compound & case & theory & remark & result \\
\hline
reaction Ru(Me-amd)2(CO)2* → Ru(Me-amd)(CO)2* + Me-amd* on Ru(0001) precovered with 5.0 H per nm² & 1.59 nm² cell, Me-amd: N,N'-dimethylacetamidinate & rev-vdW-DF2 & the search may have missed a lower arrangement of the layer; DFT didn't follow the whole path & Ru-N distance in the transition state (breaking bond) 2.13 Å; magnitude of the transition state's imaginary frequency (rigid slab) 84 cm-1; net Bader charge on the adsorbate in the transition state -0.90 e; zero-point correction to the forward barrier -0.04 eV \\
reaction Ru(Me-amd)2* → Ru(Me-amd)* + Me-amd* on Al-terminated RuAl(100) & Me-amd: N,N'-dimethylacetamidinate & rev-vdW-DF2 & the saddle has no imaginary mode on a rigid slab; the saddle is mainly another motion than the bond's breaking & Ru-N distance in the transition state (breaking bond) 3.08 Å; net Bader charge on the adsorbate in the transition state -2.53 e; zero-point correction to the forward barrier -0.05 eV \\